Compound & Space group & Theory & Atomisation energy per atom calculated with AFQMC [eV/atom] & Ratio of the correlation contribution to the total cohesive energy [%] & experiment \\
\hline
2H-PbI$_{2}$ & - & AFQMC on cohesion (with the RPA's size correction) & 2.751 & 51 & cohesive energy = 2.02 eV per atom (heats of formation) \\
AgCuCdSiS4 & I-4 & AFQMC on cohesion (with the RPA's size correction) & 3.68 & 44 & - \\
SrGeTeO$_{6}$ & P312 & AFQMC on cohesion (with the RPA's size correction) & 4.72 & 47 & - \\
GaAs & - & AFQMC on cohesion (with the RPA's size correction) & 3.40 & 49 & cohesive energy = 3.26 eV per atom \\
RbGeH & P2$_{1}$/m & AFQMC on cohesion (with the RPA's size correction) & 2.571 & 41 & - \\
Si$_{2}$(CN$_{2}$)N$_{2}$ & Aea2 & AFQMC on cohesion (with the RPA's size correction) & 5.93 & 37 & - \\
CuMg$_{2}$GaS$_{4}$ & I$\bar{4}$2m & AFQMC on cohesion (with the RPA's size correction) & 3.93 & 35 & - \\
MgBeTe$_{2}$ & I$\bar{4}$2d & AFQMC on cohesion (with the RPA's size correction) & 3.235 & 34 & - \\